Simulation summary

CsCl-type ZnRh / DFT-r2SCAN / energy to give off solid Zn 0.87 eV per Zn atom / mass that the first step gives off as Zn 38.9 %